DFT results

Pd4CaSb2 (space group P4_2/mnm, tetragonal)
functional: r2SCAN
4d orbital population per Pd atom (occupied states): 9.4
occupied Pd 4d band center relative to the Fermi level: -3.02 eV
5s orbital population per Sb atom (occupied states): 1.6
occupied Sb 5s band center relative to the Fermi level: -10.04 eV
5p orbital population per Sb atom (occupied states): 3.7
occupied Sb 5p band center relative to the Fermi level: -3.66 eV

BiScO3 (space group R3m)
functional: r2SCAN
6s orbital population per Bi atom (occupied states): 1.7
Bi 6s-band center vs. VBM (occupied states): -8.11 eV
6p orbital population per Bi atom (occupied states): 1.4
Bi 6p-band center vs. VBM (occupied states): -3.01 eV
3d orbital population per Sc atom (occupied states): 1.2
Sc 3d-band center vs. VBM (occupied states): -2.54 eV

Mg3N2 (space group R-3c, rhombohedral)
functional: r2SCAN
energy spacing of the two uppermost valence bands: 0.26 eV

ZnRh5 (space group Cmmm, orthorhombic)
functional: r2SCAN
mean net atomic charge of Rh from Bader analysis: -0.10 e
mean net atomic charge of Zn from Bader analysis: 0.52 e

Bi2SnPd6 (space group I4mm, tetragonal)
functional: r2SCAN
reflectance at a wavelength of 450 nm: 61 %
reflectance at a wavelength of 550 nm: 66 %
reflectance at a wavelength of 633 nm: 67 %
reflectance at a wavelength of 650 nm: 67 %

Nb2AuTe4 (space group C2/m, monoclinic)
functional: r2SCAN+rVV10
real dielectric function ε1(633 nm): 9.7
Im(ε) at 633 nm: 15

WZrO4 (space group I4_1/amd, tetragonal)
functional: r2SCAN+SOC
spin magnetization: 0.37 T

SrAl2O4 (space group Ama2)
functional: r2SCAN
mean net atomic charge of Sr from Bader analysis: 1.67 e
mean net atomic charge of Al from Bader analysis: 2.56 e
mean net atomic charge of O from Bader analysis: -1.70 e

Ga2CoTi6 (space group P-62m, hexagonal)
functional: r2SCAN
magnetization M: 0.0 μ_B/atom

Nb2CTeSe (space group P3m1, trigonal)
functional: r2SCAN+rVV10
elastic constant C11: 233 GPa
elastic constant C12: 45.3 GPa
elastic constant C13: 21.2 GPa
elastic constant C33: 71.4 GPa
elastic constant C44: 23.3 GPa
elastic constant C14: 0.6 GPa

C15H13ClN4O (space group P-1, triclinic)
functional: r2SCAN+rVV10
distance to the convex hull: 275 meV atom⁻¹
cohesion energy: 5.03 eV/atom
density: 1.48 g/cm^3

InMgLa3 (space group Cmcm, orthorhombic)
functional: r2SCAN
La 5d contribution to N(EF) in states per eV per La atom: 0.83
La 4f contribution to N(EF) in states per eV per La atom: 0.089
In 5s contribution to N(EF) in states per eV per In atom: 0.019
In 5p contribution to N(EF) in states per eV per In atom: 0.33

Sr8Si11 (space group Imm2, orthorhombic)
functional: r2SCAN
shortest Si–Si bond length: 2.35 Å
distance between the nearest strontium and silicon atoms: 3.21 Å

AlCuZr (space group Imma, orthorhombic)
functional: r2SCAN
formation energy per atom: -0.5 eV/atom

Al3RhV12 (space group Pmmm, orthorhombic)
functional: r2SCAN
plasma frequency: 2.26 eV
root mean square (RMS) electron velocity on the Fermi surface: 1.49 ×10⁵ m/s
figure of merit ρ0λ: 15.4 ×10⁻¹⁶ Ω m²
lowest plasma frequency ωp: 2.09 eV
maximum Drude plasma frequency: 2.35 eV
ρ × λ (best axis): 14.0 ×10⁻¹⁶ Ω m²

Pu4ThH10 (space group I4/mmm, tetragonal)
functional: r2SCAN
computed band gap with SOC: 0.00 eV

Ce3TlK4Se8 (space group R-3m, rhombohedral)
functional: r2SCAN+rVV10
plasma frequency: 1.12 eV
root mean square (RMS) electron velocity on the Fermi surface: 1.02 ×10⁵ m/s
figure of merit ρ0λ: 97.8 ×10⁻¹⁶ Ω m²
lowest plasma frequency ωp: 0.09 eV
maximum Drude plasma frequency: 1.38 eV
ρ × λ (best axis): 65.5 ×10⁻¹⁶ Ω m²

C30H24MnN4O8 (space group P-1)
functional: r2SCAN+rVV10
DOS effective mass md* of the conduction band: 6.1 m0
300 K effective density of conduction-band states NC: 3.8e+20 cm^-3
separation between the lowest conduction band and the next one of the same spin: 0.48 eV
ΔE from CBM to opposite-spin CBM: 0.04 eV
effective mass of holes: 42 m0
density of states effective mass of holes: 8.9 m0

AlCo6Hf5 (space group Immm, orthorhombic)
functional: r2SCAN
plasma frequency: 2.77 eV
root mean square (RMS) electron velocity on the Fermi surface: 3.74 ×10⁵ m/s
figure of merit ρ0λ: 25.9 ×10⁻¹⁶ Ω m²
lowest plasma frequency ωp: 2.51 eV
maximum Drude plasma frequency: 3.15 eV
ρ × λ (best axis): 21.2 ×10⁻¹⁶ Ω m²

Sn2Sc (space group I4_1/amd, tetragonal)
functional: r2SCAN
cell volume per atom: 24 Å³/atom

AlMnZr (space group Amm2, orthorhombic)
functional: r2SCAN
mean net atomic charge of Zr from Bader analysis: 1.11 e
mean net atomic charge of Mn from Bader analysis: -0.77 e
mean net atomic charge of Al from Bader analysis: -0.33 e

Pd3CuO6 (space group Cmmm, orthorhombic)
functional: r2SCAN+U
plasma frequency: 0.29 eV
root mean square (RMS) electron velocity on the Fermi surface: 1.29 ×10⁵ m/s
figure of merit ρ0λ: 819 ×10⁻¹⁶ Ω m²
lowest plasma frequency ωp: 0.23 eV
maximum Drude plasma frequency: 0.35 eV
ρ × λ (best axis): 554 ×10⁻¹⁶ Ω m²

MgZrWO6 (space group P42nm)
functional: r2SCAN
electron effective mass m*: 2.20 m0

NbTa2S6 (space group C2/m, monoclinic)
functional: r2SCAN+rVV10
elastic constant C46: 28.9 GPa